crystal; space group; system; method; density of states within about 0.4 eV of the Fermi level [states/eV per atom]
L12 TiAl3; Pm-3m; Sn substituting for Al, 1 in 24; r2SCAN meta-GGA; 0.538